Simulation summary

Formula & Theory & Remark & log10(k$_{∞}$/cm³ molecule⁻¹ s⁻¹) at 100 °C & log10(k$_{∞}$/cm³ molecule⁻¹ s⁻¹) at 200 °C & log10(k$_{∞}$/cm³ molecule⁻¹ s⁻¹) at 300 °C & log10(k$_{∞}$/cm³ molecule⁻¹ s⁻¹) at 400 °C \\
\hline
ligand redistribution ZrCl$_{4}$(g) + SiH$_{2}$Cl$_{2}$(g) → ZrHCl$_{3}$(g) + SiHCl$_{3}$(g) & transition-state theory with Eckart tunneling on CCSD(T)//ωB97X-D3(BJ) & not checked against measurements; a lower saddle may exist; its basis overbinds saddles with such heavy atoms, so the barrier is probably too low & -29.2 & -26.2 & -24.2 & -22.7 \\